r²SCAN predicts that Nb at infinite dilution in YNi4As2 (P42/mnm, #136) (remark: it replaces Y; with a chemical potential of -2.67 eV for the replaced atom) has an enthalpy of solution from the pure element of -0.42 eV.
r²SCAN gives Al at infinite dilution in HfPdSb (Pnma, #62) (remark: it replaces Sb; with a chemical potential of -0.64 eV for the replaced atom) an enthalpy of solution from the pure element of -1.29 eV.
r²SCAN predicts that Sb at infinite dilution in pyrite-type silicon diphosphide (Pa-3, #205) (remark: it replaces Si; with a chemical potential of -0.43 eV for the replaced atom) has an enthalpy of solution from the pure element of 1.11 eV.
r²SCAN gives Al at infinite dilution in L12 Ni3Pt (remark: it replaces Ni; with a chemical potential of -0.05 eV for the replaced atom) an enthalpy of solution from the pure element of -1.90 eV.
r²SCAN gives a dilute P solute in FeAl6 (Cmcm) (remark: it replaces Al; with a chemical potential of 0.0 eV for the replaced atom) an enthalpy of solution from the pure element of 0.54 eV.
r²SCAN+rVV10 predicts that a dilute Pd solute in Tb4Sb3 (I-43d) (remark: it replaces Sb; with a chemical potential of -2.51 eV for the replaced atom) has an enthalpy of solution from the pure element of -1.09 eV.
r²SCAN gives Sn at infinite dilution in ErPdAs (Pnma, #62) (remark: it replaces As; with a chemical potential of -0.84 eV for the replaced atom) an enthalpy of solution from the pure element of 0.69 eV.
r²SCAN predicts that Y at infinite dilution in orthorhombic dinickel germanide (remark: it replaces Ge; with a chemical potential of -0.4 eV for the replaced atom) has an enthalpy of solution from the pure element of 0.20 eV.